Simulation summary

Q: What does DFT-r2SCAN give for cubic InP (space group F-43m, No. 216) (relaxed [111] tensile loading at a fixed hydrostatic pressure of 8 GPa, with the pressurized crystal as the stress and strain reference) (remark: not checked against measurements)?
A: The ideal tensile strength (first peak of the true stress) is 22.6 GPa and the engineering tensile strain at the peak stress is 23.8 %.

Q: What does DFT-PBEsol give for an ordered alloy with In on 1 of 6 Ga sites in GaN (space group P63mc) (wurtzite structure, neutral Ga5InN6 cell of symmetry P31m, in tension along [0001], other stresses relaxed) (remark: not checked against measurements; earlier instabilities weren't tested)?
A: The ideal tensile strength (first peak of the true stress) is 30.3 GPa, the engineering tensile strain at the peak stress is 13.8 % and the change in the ideal tensile strength from the pure host's is -9.8 %.

Q: What does RPBE give for Si substituting for Mo at the Σ9 (114)[1-10] symmetric tilt grain boundary in bcc Mo (GB coverage: 1 Si/(0.21 nm²), loading: tension along the GB normal, T: 0 K, lateral lattice: fixed, bicrystal: 36 sites, min. width: 4.5 Å, GB spacing: 14 Å) (remark: not checked against measurements; usually a few % past an instability)?
A: The ideal tensile strength (the highest normal stress) is 23.6 GPa.

Q: What does DFT-r2SCAN give for SiC (space group P63mc) (4H polytype, in tension along [2-1-13], other stresses relaxed) (remark: this method missed its lab check)?
A: The ideal tensile strength (first peak of the true stress) is 50.1 GPa and the ratio of the ideal strength to the Young's modulus is 0.096.

Q: What does DFT-r2SCAN give for cubic Si (space group Fd-3m, No. 227) (relaxed [111] tensile loading at a fixed hydrostatic pressure of 4 GPa, with the pressurized crystal as the stress and strain reference) (remark: not checked against measurements)?
A: The ideal tensile strength (first peak of the true stress) is 25.8 GPa and the engineering tensile strain at the peak stress is 20 %.

Task: estimate the RPBE result for the Σ3 (111)[1-10] symmetric tilt grain boundary in fcc Cu (tension normal to the boundary at 0 K, lateral lattice fixed, 12-site bicrystal, minimum width 2.5 Å, boundary spacing 12 Å, 450 eV cutoff) (remark: not checked against measurements; usually a few % past an instability).
Answer: ideal tensile strength (the highest normal stress) 18.8 GPa

Q: What does DFT-r2SCAN give for ordered Sc-for-Al substitution (1 per 6 Al sites) in AlN (space group P63mc, No. 186) (wurtzite, charge-neutral Al5ScN6 supercell, space group P31m, uniaxial tension along [0001], other stress components relaxed) (remark: not checked against measurements; earlier instabilities weren't tested)?
A: The ideal tensile strength (first peak of the true stress) is 36.7 GPa, the engineering tensile strain at the peak stress is 16 % and the change in the ideal tensile strength from the pure host's is -14.0 %.

Task: estimate the RPBE result for Ta (space group Im-3m) (in tension along [210], other stresses relaxed) (remark: the same calculation in r2SCAN missed its lab check).
Answer: ideal tensile strength (first peak of the true stress) 15.3 GPa

Task: estimate the RPBE result for an ordered alloy with Ge on 1 of 8 Ga sites in GaAs (space group F-43m) (neutral Ga7GeAs8 cell of symmetry F-43m, in tension along [111], other stresses relaxed) (remark: not checked against measurements; earlier instabilities weren't tested).
Answer: ideal tensile strength (first peak of the true stress) 8.63 GPa, engineering tensile strain at the peak stress 15 % and change in the ideal tensile strength from the pure host's -9.8 %

Q: What does DFT-r2SCAN give for W (space group Im-3m) (under a constant hydrostatic tension of 2 GPa, in tension along [100], other stresses relaxed, stress and strain counted from the hydrostatic state) (remark: not checked against measurements)?
A: The ideal tensile strength (first peak of the true stress) is 32.0 GPa and the engineering tensile strain at the peak stress is 15 %.

Task: estimate the HSE06 on r2SCAN geometries result for cubic C (space group Fd-3m, No. 227) (tensile loading in the [111] direction, uniaxial stress state) (remark: the same calculation in r2SCAN missed its lab check).
Answer: ideal tensile strength (estimated at r2SCAN's peak strain) 97.3 GPa

Task: estimate the DFT-PBEsol result for rhombohedral LiTaO3 (space group R3c, No. 161) (LiNbO3-type crystal, [10-1-1] tensile test, cell otherwise free to relax) (remark: the same calculation in r2SCAN missed its lab check).
Answer: ideal tensile strength (first peak of the true stress) 10.2 GPa